First-principles data

Q: What does optB88-vdW give for Nb6InSn in Pm-3, cubic (uniaxially strained by +2% along [001], zero transverse strain)?
A: The average DOS within approximately ±0.2 eV of the Fermi level is 1.492 states/eV per atom.

Q: What does TM give for NbZn2Al3 in P4/mmm, tetragonal (remark: doubtful: the cell isn't fully relaxed)?
A: The average DOS within approximately ±0.2 eV of the Fermi level is 0.339 states/eV per atom.